DFT results

Crystal	Space group	Case	Functional	Unrelaxed formation energy [eV]	Change of net moment [μB]
ZrMoGe	Pnma	neutral Zr vacancy, Zr-rich	r2SCAN	3.88	0.0
AlTaCo2	#225	V_Co^{0} center, Co-rich	r2SCAN	2.14	-3